Simulation summary

Compound; System; Method; Remark; Rise of the HF (at 14.8 fs) [Å]; Rise of the HF (at 29.8 fs) [Å]; Rise of the HF (at 46.3 fs) [Å]; Rise of the HF (at 65.78 fs) [Å]; Rise of the HF (at 88.13 fs) [Å]; Rise of the HF (at 113.03 fs) [Å]
β-Si3N4(0001) functionalized with 6.0 NH2 and 6.0 NH per nm² and then modified by adding 1.3 HF per nm²; recoil ejection of HF from the surface, one trajectory at 0 K in a 1.50 nm² cell, HF (no covalent bonds to the surface, F 0.94 Å under the highest atom) recoiling as a whole along the outward normal with 1.511 eV; r2SCAN molecular dynamics; may be off, as the trajectory didn't conserve energy well; 0.550; 1.04; 1.52; 2.01; 2.51; 3.02